crystal  symmetry  functional  result
Y2ScLaO6  Cm  PBEsol  mean distance from La to its 7 nearest neighbours 2.442 Å; mean distance from Sc to its 7 nearest neighbours 2.302 Å
La3LuO6  Cm  PBE  mean distance from La to its 7 nearest neighbours 2.521 Å
YLaO3  P2/m  PBEsol  mean distance from La to its 7 nearest neighbours 2.467 Å
Y2LuLaO6  Cm  r2SCAN  mean distance from La to its 7 nearest neighbours 2.488 Å; mean distance from Lu to its 7 nearest neighbours 2.350 Å